{"formula": "Cs2AuPS4", "sg": "Pbcm", "xc": "DFT-r2SCAN", "bulk modulus [GPa]": 13}
{"formula": "CdZn4Se4S", "sg": "Imm2", "case": "(010) surface", "xc": "band alignment in G0W0 (on r²SCAN's bands)", "E_vac − E_VBM at the G0W0 level [eV]": 6.97, "E_vac − E_CBM (G0W0, most stable face) [eV]": 4.35}
{"formula": "Sr2InN (130)", "sg": "Cmcm", "xc": "DFT-r2SCAN", "surface energy σ [J m⁻²]": 0.59}
{"formula": "La2Pt3Ge", "sg": "Pmm2", "xc": "DFT-r2SCAN", "volume per atom [Å^3/atom]": 22.7}
{"formula": "Nb2CS MAX phase", "sg": "P63/mmc", "xc": "DFT-PBEsol", "volume per atom [Å^3/atom]": 13.4}
{"formula": "Y5Ge2Sb2", "sg": "Cmce", "case": "spin-unpolarized", "xc": "DFT-r2SCAN", "volume per atom [Å^3/atom]": 26.6}
{"formula": "Mn5VO8", "sg": "C2/m", "xc": "r²SCAN+U", "E_form [eV per atom]": -2.15}
{"formula": "NbS3-I", "sg": "P-1", "xc": "DD-RSH-CAM with spin-orbit coupling", "calculated DD-RSH-CAM direct–fundamental gap difference Eg,dir − Eg [eV]": 0.32}